Calculated properties

1. M'-GdTaO₄: DFT-r2SCAN mean atomic spin moment of gadolinium including its induced spin density 7 μ_B
2. ZrAuAl (Pnma): DFT-r2SCAN mean atomic spin moment of zirconium including its induced spin density 0.52 μ_B
3. MnF2 (Fm-3m): r2SCAN+U mean atomic spin moment of manganese including its induced spin density 5 μ_B
4. RbKIrF6 (P312): DFT-r2SCAN mean atomic spin moment of iridium including its induced spin density 1 μ_B
5. LiPdF₆ (R-3, no. 148): DFT-r2SCAN mean atomic spin moment of palladium including its induced spin density 1 μ_B
6. Cu3Au-type La₃In: DFT-r2SCAN mean atomic spin moment of lanthanum including its induced spin density 0.34 μ_B
7. AgMnF6 (I4/mmm): r2SCAN+U mean atomic spin moment of silver including its induced spin density 1 μ_B, mean atomic spin moment of manganese including its induced spin density 3 μ_B
8. Ba₂CoRuO₆ (C2/m, no. 12): DFT-r2SCAN mean atomic spin moment of ruthenium including its induced spin density 2.71 μ_B